compound  system  functional  remark  F-P distance at the transition state (a bond that the reaction breaks) [Å]  lower bound on the transition state's imaginary frequency [cm-1]
bare InP(110)  etch step PF3(g) → F (on 1 In) + PF2 (on 1 P) (PF3 breaking its P-F bond), 1.47 nm² cell  r²SCAN+rVV10  the saddle may be that of another motion  2.56  53